Simulation summary

formula  system  theory  remark  calculated mean energy of the Bi p level in the gap (above the valence band edge) [eV]  calculated bottom of the Bi p level in the gap (above the valence band edge) [eV]  calculated top of the Bi p level in the gap (above the valence band edge) [eV]  fractional occupation of the Bi p impurity level within the gap [%]  share on Bi of the Bi p level in the gap [%]
heavily bismuth-doped 3C-SiC (F-43m) with 0.926% carbon-site substitution (4.5×10²⁰ cm⁻³)  periodic neutral impurities, r2SCAN lattice of the undoped host, spin-orbit coupling neglected  TASK on r2SCAN geometries  not checked against measurements; the valence band edge is ill-defined  0.17  0.13  0.24  100  27
3C-SiC (F-43m) with Bi on 3.12% of the C sites (1.5×10²¹ cm⁻³)  periodic array of neutral dopants, at the undoped r2SCAN lattice, no spin-orbit coupling  HSE06 on r2SCAN geometries  not checked against measurements; the valence band edge is ill-defined  0.52  0.52  0.52  100  28